amorphous gallium zinc oxide with an atomic Ga:Zn ratio of 5:1, O atom (neighbours Ga at 1.83 Å (which has 4 O), Ga at 1.84 Å (4 O), Ga at 1.91 Å (4 O)), quenched sample no. 5, free of defects, convolved with a 1 eV broadening function, energies calibrated on the observed peak of ZnO
functional: r²SCAN with a full core hole
remark: such values missed their lab check; a learned potential made the glass
onset of the O K-edge absorption (where the cross-section reaches 0.25 Mb): 533.06 eV
centroid of the O K-edge absorption (over 528 to 548 eV): 539.07 eV
peak energy of the O K-edge absorption (1st of 3 peaks): 534.3 eV
peak energy of the O K-edge absorption (2nd of 3 peaks): 538.2 eV
peak energy of the O K-edge absorption (3rd of 3 peaks): 544.5 eV

amorphous indium zinc oxide with an atomic In:Zn ratio of 1:5, O atom (neighbours Zn at 2.00 Å (which has 5 O), Zn at 2.01 Å (4 O), In at 2.03 Å (4 O), Zn at 2.08 Å (4 O)), quenched sample no. 6, free of defects, convolved with a 1 eV broadening function, energies calibrated on the observed peak of ZnO
functional: LAK with a full core hole on r²SCAN geometries
remark: such values missed their lab check; a learned potential made the glass
onset of the O K-edge absorption (where the cross-section reaches 0.25 Mb): 531.32 eV
centroid of the O K-edge absorption (over 528 to 548 eV): 538.72 eV
peak energy of the O K-edge absorption (1st of 4 peaks): 534.0 eV
peak energy of the O K-edge absorption (2nd of 4 peaks): 538.5 eV
peak energy of the O K-edge absorption (3rd of 4 peaks): 542.3 eV
peak energy of the O K-edge absorption (4th of 4 peaks): 545.0 eV

a-In–Ga–Zn–O with cation ratio In:Ga:Zn = 4:2:3, O atom (neighbours In at 2.09 Å (which has 5 O), In at 2.21 Å (6 O), In at 2.27 Å (6 O), In at 2.28 Å (6 O)), quenched sample no. 5, free of defects, convolved with a 1 eV broadening function, energies calibrated on the observed peak of ZnO
functional: LAK with a full core hole on r²SCAN geometries
remark: such values missed their lab check; a learned potential made the glass
onset of the O K-edge absorption (where the cross-section reaches 0.25 Mb): 531.29 eV
centroid of the O K-edge absorption (over 528 to 548 eV): 538.42 eV
peak energy of the O K-edge absorption (1st of 4 peaks): 533.1 eV
peak energy of the O K-edge absorption (2nd of 4 peaks): 537.8 eV
peak energy of the O K-edge absorption (3rd of 4 peaks): 540.1 eV
peak energy of the O K-edge absorption (4th of 4 peaks): 544.8 eV

amorphous indium zinc oxide with an atomic In:Zn ratio of 5:1, O atom (neighbours Zn at 2.08 Å (which has 4 O), In at 2.18 Å (5 O), In at 2.20 Å (6 O), In at 2.35 Å (6 O)), quenched sample no. 2, free of defects, convolved with a 1 eV broadening function, energies calibrated on the observed peak of ZnO
functional: r²SCAN with a full core hole
remark: such values missed their lab check; a learned potential made the glass
onset of the O K-edge absorption (where the cross-section reaches 0.25 Mb): 531.08 eV
centroid of the O K-edge absorption (over 528 to 548 eV): 538.18 eV
peak energy of the O K-edge absorption (1st of 2 peaks): 533.0 eV
peak energy of the O K-edge absorption (2nd of 2 peaks): 537.7 eV

amorphous gallium zinc oxide with an atomic Ga:Zn ratio of 1:2, O atom (neighbours Ga at 1.86 Å (which has 4 O), Zn at 1.97 Å (4 O), Zn at 2.01 Å (4 O), Zn at 2.34 Å (4 O); 1.54 Å from the defect) at an O vacancy (charge +2; the missing O was bonded to 2 Ga and 2 Zn; nearest metals Zn at 1.6 Å, Zn at 2.1 Å, Ga at 2.4 Å, Ga at 2.9 Å and Zn at 3.1 Å), 1 eV broadening, energies calibrated against the measured ZnO peak
functional: r²SCAN with a full core hole
remark: such values missed their lab check; a learned potential made the glass; includes a lasting rearrangement of the glass
onset of the O K-edge absorption (where the cross-section reaches 0.25 Mb): 532.40 eV
centroid of the O K-edge absorption (over 528 to 548 eV): 538.46 eV
peak energy of the O K-edge absorption (1st of 3 peaks): 534.0 eV
peak energy of the O K-edge absorption (2nd of 3 peaks): 537.5 eV
peak energy of the O K-edge absorption (3rd of 3 peaks): 542.3 eV

amorphous indium gallium oxide with an atomic In:Ga ratio of 2:1, O atom (neighbours Ga at 1.87 Å (which has 5 O), In at 2.17 Å (6 O), In at 2.28 Å (6 O), In at 2.41 Å (6 O)), quenched sample no. 8, free of defects, convolved with a 1 eV broadening function, energies calibrated on the observed peak of ZnO
functional: LAK with a full core hole on r²SCAN geometries
remark: such values missed their lab check; a learned potential made the glass
onset of the O K-edge absorption (where the cross-section reaches 0.25 Mb): 532.24 eV
centroid of the O K-edge absorption (over 528 to 548 eV): 538.27 eV
peak energy of the O K-edge absorption (1st of 2 peaks): 534.2 eV
peak energy of the O K-edge absorption (2nd of 2 peaks): 539.9 eV

a-In–Ga–Zn–O with cation ratio In:Ga:Zn = 2:1:3, O atom (of those within 4 Å) whose 1s level changes most at an O vacancy (charge +2)
functional: r²SCAN with a full core hole
remark: such values missed their lab check; a learned potential made the glass; some sites include a lasting rearrangement of the glass
onset of the O K-edge absorption (where the cross-section reaches 0.25 Mb, with 1 eV broadening, calibrated to ZnO's measured peak, mean over the 7 sites where it's bonded to 1 In and 3 Zn): 531.60 eV
centroid of the O K-edge absorption (over 528 to 548 eV, with 1 eV broadening, calibrated to ZnO's measured peak, mean over 30 sites): 538.46 eV
centroid of the O K-edge absorption (over 528 to 548 eV, with 1 eV broadening, calibrated to ZnO's measured peak, lowest of 30 sites): 537.88 eV
centroid of the O K-edge absorption (over 528 to 548 eV, with 1 eV broadening, calibrated to ZnO's measured peak, highest of 30 sites): 539.00 eV
scatter (1σ) of the centroid of the O K-edge absorption (over 30 sites): 0.26 eV
centroid of the O K-edge absorption (over 528 to 548 eV, with 1 eV broadening, calibrated to ZnO's measured peak, mean over the 3 sites where it's bonded to 3 In and 1 Zn): 538.25 eV

amorphous In-Ga oxide (In:Ga = 3:1), O atom (neighbours In at 2.13 Å (which has 6 O), In at 2.14 Å (6 O), In at 2.14 Å (6 O), In at 2.30 Å (6 O)), defect-free, quenched sample 5, 1 eV broadening, energy scale calibrated to ZnO's measured peak
functional: LAK with a full core hole on r²SCAN geometries
remark: such values missed their lab check; a learned potential made the glass
onset of the O K-edge absorption (where the cross-section reaches 0.25 Mb): 531.63 eV
centroid of the O K-edge absorption (over 528 to 548 eV): 538.31 eV
peak energy of the O K-edge absorption (1st of 2 peaks): 533.1 eV
peak energy of the O K-edge absorption (2nd of 2 peaks): 538.5 eV

amorphous Ga-Zn oxide (Ga:Zn = 1:5), O atom (neighbours Ga at 1.91 Å (which has 3 O), Zn at 2.00 Å (4 O), Zn at 2.00 Å (4 O), Zn at 2.17 Å (4 O); 2.48 Å from the defect) at an O vacancy (charge 0; the missing O was bonded to 1 Ga and 3 Zn; nearest metals Ga at 1.4 Å, Zn at 1.7 Å, Zn at 2.0 Å, Zn at 2.3 Å and Zn at 3.4 Å), 1 eV broadening, energy scale calibrated to ZnO's measured peak
functional: r²SCAN with a full core hole
remark: such values missed their lab check; a learned potential made the glass
onset of the O K-edge absorption (where the cross-section reaches 0.25 Mb): 532.21 eV
centroid of the O K-edge absorption (over 528 to 548 eV): 538.50 eV
peak energy of the O K-edge absorption (1st of 2 peaks): 535.3 eV
peak energy of the O K-edge absorption (2nd of 2 peaks): 539.4 eV

amorphous In-Ga oxide (In:Ga = 1:2), O atom (of a hydroxyl; neighbours Ga at 1.89 Å (which has 5 O), In at 2.22 Å (6 O); H at 0.995 Å; 0.99 Å from the defect) at interstitial H (charge +1; as a hydroxyl; nearest metals Ga at 2.4 Å, Ga at 2.5 Å, In at 2.6 Å, In at 2.9 Å and In at 3.1 Å), 1 eV broadening, energy scale calibrated to ZnO's measured peak
functional: r²SCAN with a full core hole
remark: such values missed their lab check; a learned potential made the glass
onset of the O K-edge absorption (where the cross-section reaches 0.25 Mb): 533.34 eV
centroid of the O K-edge absorption (over 528 to 548 eV): 539.73 eV
peak energy of the O K-edge absorption (1st of 2 peaks): 536.8 eV
peak energy of the O K-edge absorption (2nd of 2 peaks): 539.7 eV

amorphous gallium zinc oxide with an atomic Ga:Zn ratio of 1:1, O atom (neighbours Ga at 1.84 Å (which has 4 O), Zn at 1.89 Å (4 O), Zn at 2.07 Å (4 O)), quenched sample no. 7, free of defects, convolved with a 1 eV broadening function, energies calibrated on the observed peak of ZnO
functional: r²SCAN with half a core hole
remark: such values missed their lab check; a learned potential made the glass
onset of the O K-edge absorption (where the cross-section reaches 0.25 Mb): 532.07 eV
centroid of the O K-edge absorption (over 528 to 548 eV): 538.79 eV
peak energy of the O K-edge absorption (1st of 4 peaks): 535.2 eV
peak energy of the O K-edge absorption (2nd of 4 peaks): 537.8 eV
peak energy of the O K-edge absorption (3rd of 4 peaks): 539.9 eV
peak energy of the O K-edge absorption (4th of 4 peaks): 544.9 eV

low-density amorphous InGaZnO₄ (4.75 g/cm³), O atom (neighbours Ga at 1.84 Å (which has 4 O), Ga at 1.96 Å (4 O), In at 2.08 Å (4 O)), quenched sample no. 6, free of defects, convolved with a 1 eV broadening function, energies calibrated on the observed peak of ZnO
functional: r²SCAN with half a core hole
remark: such values missed their lab check; a learned potential made the glass
onset of the O K-edge absorption (where the cross-section reaches 0.25 Mb): 532.17 eV
centroid of the O K-edge absorption (over 528 to 548 eV): 538.91 eV
peak energy of the O K-edge absorption (1st of 4 peaks): 534.0 eV
peak energy of the O K-edge absorption (2nd of 4 peaks): 535.9 eV
peak energy of the O K-edge absorption (3rd of 4 peaks): 537.5 eV
peak energy of the O K-edge absorption (4th of 4 peaks): 546.9 eV

a-In–Ga–Zn–O with cation ratio In:Ga:Zn = 1:3:2, O atom (neighbours Ga at 1.84 Å (which has 4 O), Zn at 1.90 Å (4 O), Zn at 1.91 Å (4 O); 3.25 Å from the defect) at an O vacancy (charge 0; the missing O was bonded to 2 In and 1 Ga; nearest metals In at 1.3 Å, In at 1.8 Å, Ga at 2.9 Å, Zn at 3.3 Å and Zn at 3.5 Å), 1 eV broadening, energies calibrated against the measured ZnO peak
functional: r²SCAN with half a core hole
remark: such values missed their lab check; a learned potential made the glass
onset of the O K-edge absorption (where the cross-section reaches 0.25 Mb): 532.64 eV
centroid of the O K-edge absorption (over 528 to 548 eV): 539.15 eV
peak energy of the O K-edge absorption (1st of 3 peaks): 535.9 eV
peak energy of the O K-edge absorption (2nd of 3 peaks): 537.8 eV
peak energy of the O K-edge absorption (3rd of 3 peaks): 543.3 eV

amorphous indium gallium oxide with an atomic In:Ga ratio of 1:5, O atom (neighbours Ga at 1.86 Å (which has 4 O), Ga at 1.93 Å (5 O), In at 2.06 Å (5 O); 3.76 Å from the defect) at an O vacancy (charge 0; the missing O was bonded to 3 Ga; nearest metals Ga at 1.5 Å, Ga at 1.6 Å, Ga at 2.3 Å, In at 3.5 Å and Ga at 3.7 Å), 1 eV broadening, energies calibrated against the measured ZnO peak
functional: r²SCAN with half a core hole
remark: such values missed their lab check; a learned potential made the glass
onset of the O K-edge absorption (where the cross-section reaches 0.25 Mb): 532.33 eV
centroid of the O K-edge absorption (over 528 to 548 eV): 538.96 eV
peak energy of the O K-edge absorption (1st of 2 peaks): 536.1 eV
peak energy of the O K-edge absorption (2nd of 2 peaks): 540.9 eV

a-In–Ga–Zn–O with cation ratio In:Ga:Zn = 4:1:1, O atom (neighbours Zn at 2.02 Å (which has 4 O), In at 2.16 Å (5 O), In at 2.16 Å (6 O), In at 2.39 Å (7 O)), quenched sample no. 6, free of defects, convolved with a 1 eV broadening function, energies calibrated on the observed peak of ZnO
functional: r²SCAN with half a core hole
remark: such values missed their lab check; a learned potential made the glass
onset of the O K-edge absorption (where the cross-section reaches 0.25 Mb): 531.43 eV
centroid of the O K-edge absorption (over 528 to 548 eV): 538.20 eV
peak energy of the O K-edge absorption (1st of 2 peaks): 533.7 eV
peak energy of the O K-edge absorption (2nd of 2 peaks): 537.3 eV

amorphous In-Zn oxide (In:Zn = 1:3), hydroxyl's O at interstitial H (charge +1)
functional: r²SCAN with a full core hole
remark: such values missed their lab check; a learned potential made the glass; some sites include a lasting rearrangement of the glass
onset of the O K-edge absorption (where the cross-section reaches 0.25 Mb, with 1 eV broadening, calibrated to ZnO's measured peak, mean over 31 sites): 533.41 eV
onset of the O K-edge absorption (where the cross-section reaches 0.25 Mb, with 1 eV broadening, calibrated to ZnO's measured peak, lowest of 31 sites): 532.90 eV
onset of the O K-edge absorption (where the cross-section reaches 0.25 Mb, with 1 eV broadening, calibrated to ZnO's measured peak, highest of 31 sites): 533.90 eV
scatter (1σ) of the onset of the O K-edge absorption (over 31 sites): 0.26 eV
onset of the O K-edge absorption (where the cross-section reaches 0.25 Mb, with 1 eV broadening, calibrated to ZnO's measured peak, mean over the 6 sites where it's bonded to 2 In and 1 Zn): 533.23 eV
onset of the O K-edge absorption (where the cross-section reaches 0.25 Mb, with 1 eV broadening, calibrated to ZnO's measured peak, mean over the 4 sites where it's bonded to 1 In and 1 Zn): 533.07 eV